Computed values

| Crystal | Symmetry | Case | Theory | Remark | Result |
|---|---|---|---|---|---|
| AlTi2N | P6_3/mmc, hexagonal | C in an interstitial position (C_{i}), kick-out configuration with C on the N site, in equilibrium with 1 bar CH4 and 1 bar H2, provided no compound precipitates | r2SCAN | not checked against measurements; the lowest interstitial has a host atom off its site, which may take a high barrier to reach; in the undisturbed crystal it would dissolve less, bind to vacancies more strongly and perhaps move faster | log₁₀ ceq (dissolved C atoms per host atom, T = 100 °C) -12.3; log₁₀ ceq (dissolved C atoms per host atom, T = 400 °C) -4.5 |
| Zr | P6_3/mmc, hexagonal | C in an interstitial position (C_{i}), CH4 and H2 partial pressures of 1 bar each, compound formation neglected | r2SCAN+rVV10 on rescaled r2SCAN geometries | the same calculation in r2SCAN missed its lab check on heats of solution; beyond the dilute limit, so only a formal value | log₁₀ ceq (dissolved C atoms per host atom, T = 100 °C) 20.8; log₁₀ ceq (dissolved C atoms per host atom, T = 400 °C) 13.9; log₁₀ ceq (dissolved C atoms per host atom, T = 800 °C) 10.9 |
| TiN | Fm-3m | interstitial C, C takes a site of N and pushes that atom out, under 1 bar each of CH4 and H2, if no compound forms | r2SCAN+rVV10 on rescaled r2SCAN geometries | not checked against measurements | log₁₀ ceq (dissolved C atoms per host atom, T = 100 °C) -82.5; log₁₀ ceq (dissolved C atoms per host atom, T = 400 °C) -43.1; log₁₀ ceq (dissolved C atoms per host atom, T = 800 °C) -24.6 |